Calculated properties

Within rVV10, ZrTeH2 [R-3m] is found to have a G_VRH of 25.73 GPa, an isotropic Young's modulus in the Voigt–Reuss–Hill (VRH) scheme of 65.82 GPa, an elastic stiffness coefficient c11 of 159.0 GPa, an elastic stiffness coefficient c12 of 41.70 GPa, an elastic stiffness coefficient c13 of 15.33 GPa and an elastic stiffness coefficient c33 of 54.04 GPa.
Within PET-OMAD-S (machine-learned potential), orthorhombic AuAg2 [Immm, #71] is found to have a G_VRH of 39.53 GPa, an isotropic Young's modulus in the Voigt–Reuss–Hill (VRH) scheme of 107.5 GPa, a Poisson's ratio (Hill) of 0.360, a v_L (polycrystal) of 3.637 km s⁻¹, a S-wave velocity of the polycrystalline material of 1.700 km s⁻¹ and a Debye temperature from elastic constants of 222.9 K.
tetragonal AgGa3As2Te2 [P-4m2, #115] was studied in PBEsol, where its G_VRH equals 23.31 GPa, its isotropic Young's modulus in the Voigt–Reuss–Hill (VRH) scheme equals 61.58 GPa, its elastic stiffness coefficient c11 equals 90.73 GPa, its elastic stiffness coefficient c12 equals 33.47 GPa, its elastic stiffness coefficient c13 equals 45.74 GPa and its elastic stiffness coefficient c33 equals 85.41 GPa.
Sr2NiI6 [C2/m] was studied in rVV10, where its G_VRH equals 11.27 GPa, its isotropic Young's modulus in the Voigt–Reuss–Hill (VRH) scheme equals 29.14 GPa, its maximum spin magnetic moment on a single atom equals 1.304 μB and its Poisson's ratio (Hill) equals 0.293.
Within SevenNet-l3i5 (machine-learned potential), monoclinic ScSb2Se4Br [C2/m, #12] is found to have a G_VRH of 10.57 GPa, an isotropic Young's modulus in the Voigt–Reuss–Hill (VRH) scheme of 27.18 GPa, a highest zone-center phonon frequency of the computed cell of 226.6 1/cm, a Poisson's ratio (Hill) of 0.285, a v_L (polycrystal) of 2.652 km s⁻¹ and a S-wave velocity of the polycrystalline material of 1.454 km s⁻¹.
Within GFN1-xTB (tight binding), tetragonal Ga6P3As2Sb [P-4m2, #115] is found to have a G_VRH of 31.14 GPa, an isotropic Young's modulus in the Voigt–Reuss–Hill (VRH) scheme of 80.20 GPa, an elastic stiffness coefficient c11 of 109.9 GPa, an elastic stiffness coefficient c12 of 31.74 GPa, an elastic stiffness coefficient c13 of 47.47 GPa and an elastic stiffness coefficient c33 of 93.20 GPa.
orthorhombic Al3P2As [C222, #21] was studied in GFN1-xTB (tight binding), where its G_VRH equals 35.14 GPa, its isotropic Young's modulus in the Voigt–Reuss–Hill (VRH) scheme equals 90.18 GPa, its Poisson's ratio (Hill) equals 0.283, its empirical Vickers hardness estimate equals 5.307 GPa, its v_L (polycrystal) equals 6.426 km s⁻¹ and its S-wave velocity of the polycrystalline material equals 3.535 km s⁻¹.
Within PET-MAD-S 1.6 (machine-learned potential), Al2Se5 [I4/m] is found to have a G_VRH of 22.51 GPa, an isotropic Young's modulus in the Voigt–Reuss–Hill (VRH) scheme of 52.00 GPa, an elastic stiffness coefficient c11 of 54.53 GPa, an elastic stiffness coefficient c12 of -7.46 GPa, an elastic stiffness coefficient c13 of 16.53 GPa and an elastic stiffness coefficient c33 of 86.00 GPa.
Within SevenNet-0 (machine-learned potential), monoclinic Ca2Si3O8 [C2/m, #12] is found to have a G_VRH of 58.91 GPa, an isotropic Young's modulus in the Voigt–Reuss–Hill (VRH) scheme of 154.5 GPa, a Poisson's ratio (Hill) of 0.311, a v_L (polycrystal) of 7.855 km s⁻¹, a S-wave velocity of the polycrystalline material of 4.111 km s⁻¹ and a Debye temperature from elastic constants of 621.0 K.
Within SevenNet-l3i5 (machine-learned potential), rhombohedral YLaAl2O6 [R-3, #148] is found to have a G_VRH of 55.88 GPa, an isotropic Young's modulus in the Voigt–Reuss–Hill (VRH) scheme of 146.6 GPa, an elastic stiffness coefficient c11 of 232.8 GPa, an elastic stiffness coefficient c12 of 95.87 GPa, an elastic stiffness coefficient c13 of 67.76 GPa and an elastic stiffness coefficient c33 of 242.3 GPa.
Within SevenNet-l3i5 (machine-learned potential), monoclinic ordered In0.5Al0.5Se [Cc, #9] is found to have a G_VRH of 12.06 GPa, an isotropic Young's modulus in the Voigt–Reuss–Hill (VRH) scheme of 30.40 GPa, a Poisson's ratio (Hill) of 0.260, a v_L (polycrystal) of 2.892 km s⁻¹, a S-wave velocity of the polycrystalline material of 1.646 km s⁻¹ and a Debye temperature from elastic constants of 179.5 K.
hexagonal ordered Mg0.75Cd0.25O [P-6m2, #187] was studied in PBEsol, where its G_VRH equals 41.41 GPa, its isotropic Young's modulus in the Voigt–Reuss–Hill (VRH) scheme equals 111.8 GPa, its elastic stiffness coefficient c11 equals 164.0 GPa, its elastic stiffness coefficient c12 equals 126.4 GPa and its elastic stiffness coefficient c13 equals 82.28 GPa.
Cs3AuO [Pm-3m] was studied in PBEsol, where its G_VRH equals 6.81 GPa, its isotropic Young's modulus in the Voigt–Reuss–Hill (VRH) scheme equals 17.86 GPa, its elastic stiffness coefficient c11 equals 26.75 GPa, its elastic stiffness coefficient c12 equals 10.20 GPa, its elastic stiffness coefficient c44 equals 5.98 GPa and its Poisson's ratio (Hill) equals 0.311.
Within PET-MAD-S 1.6 (machine-learned potential), hexagonal AuCuIn2O4 [P-6m2, #187] is found to have a G_VRH of 33.19 GPa, an isotropic Young's modulus in the Voigt–Reuss–Hill (VRH) scheme of 91.92 GPa, an elastic stiffness coefficient c11 of 175.1 GPa, an elastic stiffness coefficient c12 of 78.14 GPa, an elastic stiffness coefficient c13 of 108.8 GPa and an elastic stiffness coefficient c33 of 326.3 GPa.
orthorhombic TiMoSi2 [Pmn21, #31] was studied in SevenNet-0 (machine-learned potential), where its G_VRH equals 47.02 GPa, its isotropic Young's modulus in the Voigt–Reuss–Hill (VRH) scheme equals 129.3 GPa, its Poisson's ratio (Hill) equals 0.375, its v_L (polycrystal) equals 6.385 km s⁻¹, its S-wave velocity of the polycrystalline material equals 2.852 km s⁻¹ and its Debye temperature from elastic constants equals 394.1 K.
Within PBEsol, tetragonal AuPd2Zn [P4/mmm, #123] is found to have a G_VRH of 39.94 GPa, an isotropic Young's modulus in the Voigt–Reuss–Hill (VRH) scheme of 111.3 GPa, an elastic stiffness coefficient c11 of 222.0 GPa, an elastic stiffness coefficient c12 of 122.8 GPa, an elastic stiffness coefficient c13 of 173.8 GPa and an elastic stiffness coefficient c33 of 194.4 GPa.
Within PBE0, tetragonal Fr2PI5 [I4mm, #107] is found to have a G_VRH of 3.85 GPa, an isotropic Young's modulus in the Voigt–Reuss–Hill (VRH) scheme of 9.74 GPa, an elastic stiffness coefficient c11 of 10.76 GPa, an elastic stiffness coefficient c12 of 3.68 GPa, an elastic stiffness coefficient c13 of 5.54 GPa and an elastic stiffness coefficient c33 of 11.37 GPa.
Within PBEsol, trigonal CdZn5Se3Te3 [P3m1, #156] is found to have a G_VRH of 21.67 GPa, an isotropic Young's modulus in the Voigt–Reuss–Hill (VRH) scheme of 57.22 GPa, an elastic stiffness coefficient c11 of 81.54 GPa, an elastic stiffness coefficient c12 of 39.89 GPa, an elastic stiffness coefficient c13 of 32.67 GPa and an elastic stiffness coefficient c33 of 105.8 GPa.
Mg2BeP2 [P3m1] was studied in PET-OMAD-S (machine-learned potential), where its G_VRH equals 28.11 GPa, its isotropic Young's modulus in the Voigt–Reuss–Hill (VRH) scheme equals 73.01 GPa, its elastic stiffness coefficient c11 equals 110.3 GPa, its elastic stiffness coefficient c12 equals 18.24 GPa, its elastic stiffness coefficient c13 equals 47.53 GPa and its elastic stiffness coefficient c33 equals 98.78 GPa.
Within MACE-MPA-0 (machine-learned potential), orthorhombic MnPSe [Pmn21, #31] (remark: doubtful: it relaxed to a cell whose proportions differ from the given one's by over 8%) is found to have a G_VRH of 65.68 GPa, an isotropic Young's modulus in the Voigt–Reuss–Hill (VRH) scheme of 150.9 GPa, a Poisson's ratio (Hill) of 0.148, a v_L (polycrystal) of 5.248 km s⁻¹, a S-wave velocity of the polycrystalline material of 3.372 km s⁻¹ and a Debye temperature from elastic constants of 439.4 K.
LaScZn2 [P4/mmm] was studied in PET-OMat-S (machine-learned potential), where its G_VRH equals 23.96 GPa, its isotropic Young's modulus in the Voigt–Reuss–Hill (VRH) scheme equals 62.79 GPa, its elastic stiffness coefficient c11 equals 67.63 GPa, its elastic stiffness coefficient c12 equals 47.37 GPa, its elastic stiffness coefficient c13 equals 46.95 GPa and its elastic stiffness coefficient c33 equals 81.19 GPa.
hexagonal InGaAlN3 [P63mc, #186] was studied in PET-MAD-S 1.6 (machine-learned potential), where its G_VRH equals 89.04 GPa, its isotropic Young's modulus in the Voigt–Reuss–Hill (VRH) scheme equals 228.9 GPa, its elastic stiffness coefficient c11 equals 305.1 GPa, its elastic stiffness coefficient c12 equals 121.4 GPa, its elastic stiffness coefficient c13 equals 97.15 GPa and its elastic stiffness coefficient c33 equals 362.5 GPa.
trigonal MoSi5Sn6 [P3m1, #156] was studied in MACE-MPA-0 (machine-learned potential), where its G_VRH equals 19.23 GPa, its isotropic Young's modulus in the Voigt–Reuss–Hill (VRH) scheme equals 52.59 GPa, its elastic stiffness coefficient c11 equals 89.34 GPa, its elastic stiffness coefficient c12 equals 49.41 GPa, its elastic stiffness coefficient c13 equals 49.16 GPa and its elastic stiffness coefficient c33 equals 126.1 GPa.
monoclinic Sc2In2AlN5 [C2/m, #12] was studied in PET-OMat-S (machine-learned potential), where its G_VRH equals 110.6 GPa, its isotropic Young's modulus in the Voigt–Reuss–Hill (VRH) scheme equals 274.4 GPa, its Poisson's ratio (Hill) equals 0.241, its v_L (polycrystal) equals 7.358 km s⁻¹, its S-wave velocity of the polycrystalline material equals 4.299 km s⁻¹ and its Debye temperature from elastic constants equals 627.7 K.
Within SevenNet-0 (machine-learned potential), triclinic ZnZrPbO5 [P-1, #2] is found to have a G_VRH of 44.17 GPa, an isotropic Young's modulus in the Voigt–Reuss–Hill (VRH) scheme of 118.8 GPa, a Poisson's ratio (Hill) of 0.345, a v_L (polycrystal) of 5.212 km s⁻¹, a S-wave velocity of the polycrystalline material of 2.537 km s⁻¹ and a Debye temperature from elastic constants of 357.1 K.
Within SevenNet-l3i5 (machine-learned potential), CaAg2SnTe4 [I-42m] is found to have a G_VRH of 6.95 GPa, an isotropic Young's modulus in the Voigt–Reuss–Hill (VRH) scheme of 19.51 GPa, an elastic stiffness coefficient c11 of 40.87 GPa, an elastic stiffness coefficient c12 of 34.73 GPa, an elastic stiffness coefficient c13 of 28.98 GPa and an elastic stiffness coefficient c33 of 36.82 GPa.
Within r2SCAN, CdHg3Te4 [I-42m] is found to have a G_VRH of 13.74 GPa, an isotropic Young's modulus in the Voigt–Reuss–Hill (VRH) scheme of 37.00 GPa, an elastic stiffness coefficient c11 of 50.57 GPa, an elastic stiffness coefficient c12 of 34.80 GPa, an elastic stiffness coefficient c13 of 34.84 GPa and an elastic stiffness coefficient c33 of 50.70 GPa.
trigonal AcCuSO6 [P312, #149] was studied in PBEsol, where its G_VRH equals 55.26 GPa, its isotropic Young's modulus in the Voigt–Reuss–Hill (VRH) scheme equals 147.5 GPa, its elastic stiffness coefficient c11 equals 241.2 GPa, its elastic stiffness coefficient c12 equals 121.5 GPa, its elastic stiffness coefficient c13 equals 99.75 GPa and its elastic stiffness coefficient c33 equals 216.8 GPa.
rhombohedral NiMoF6 [R-3, #148] was studied in MACE-MPA-0 (machine-learned potential), where its G_VRH equals 24.79 GPa, its isotropic Young's modulus in the Voigt–Reuss–Hill (VRH) scheme equals 56.12 GPa, its elastic stiffness coefficient c11 equals 52.03 GPa, its elastic stiffness coefficient c12 equals -5.96 GPa, its elastic stiffness coefficient c13 equals 20.20 GPa and its elastic stiffness coefficient c33 equals 78.00 GPa.
Within MACE-MPA-0 (machine-learned potential), rhombohedral Lu3Sc3TaO12 [R3, #146] is found to have a G_VRH of 68.95 GPa, an isotropic Young's modulus in the Voigt–Reuss–Hill (VRH) scheme of 180.1 GPa, a highest zone-center phonon frequency of the computed cell of 738.2 1/cm, an E_mix (ref. Sc6TaO12 and Lu6TaO12, both R-3) of 1.438 meV atom⁻¹, a Poisson's ratio (Hill) of 0.306 and a v_L (polycrystal) of 5.807 km s⁻¹.
tetragonal ordered In0.5Ga0.5S [I4/mcm, #140] was studied in PET-OMAD-S (machine-learned potential), where its G_VRH equals 25.15 GPa, its isotropic Young's modulus in the Voigt–Reuss–Hill (VRH) scheme equals 61.43 GPa, its elastic stiffness coefficient c11 equals 69.60 GPa, its elastic stiffness coefficient c12 equals 25.51 GPa, its elastic stiffness coefficient c13 equals 7.81 GPa and its elastic stiffness coefficient c33 equals 111.3 GPa.
rhombohedral CaY2Al9 [R-3m, #166] was studied in SevenNet-l3i5 (machine-learned potential), where its G_VRH equals 19.27 GPa, its isotropic Young's modulus in the Voigt–Reuss–Hill (VRH) scheme equals 52.72 GPa, its elastic stiffness coefficient c11 equals 94.39 GPa, its elastic stiffness coefficient c12 equals 55.10 GPa, its elastic stiffness coefficient c13 equals 48.97 GPa and its elastic stiffness coefficient c33 equals 104.7 GPa.